First-principles data

formula & symmetry & system & method & a-axis lattice thermal conductivity of a single 100 nm grain [W/m-K] & b-axis κ_ph within one 100 nm crystallite [W/m-K] & c-axis κ_ph within one 100 nm crystallite [W/m-K] \\
\hline
Hf2CuLaN4 & Cmcm & at 300 kelvin & r2SCAN & 6.1 & 3.1 & 2.4 \\